First-principles data

| crystal | space group | case | method | remark | result |
|---|---|---|---|---|---|
| Nb2NiSe4S2 | C2/m | - | r2SCAN+rVV10 | - | layer thickness d (between outermost atomic centres) 3.78 Å; bulk interlayer spacing 6.20 Å; closest interlayer contact distance 3.49 Å |
| AsCdNa | Pnma, No. 62 | arsenic monovacancy (VAs) | r2SCAN with HSE06 band edges | - | charge-state transition level (0/+) referenced to the VBM 0.23 eV; charge-state transition level (0/+) under the CBM 0.00 eV |
| B6CaO18Sr6Zr | R-3, No. 148 | holmium dopant on a calcium site (HoCa) | r2SCAN with HSE06 band edges | further charges may be stable | full width at half maximum of the emission band at room temperature for hole capture at charge 0 0.79 eV |
| MnU2N3 | Immm | (011) surface, ending in Mn over N and, on the other side, ending in N over U | r²SCAN | - | surface energy γ̄ (mean of top and bottom surfaces) 1.84 J m-2; half the trace of the mean surface stress tensor (tensile positive) -0.4 N/m |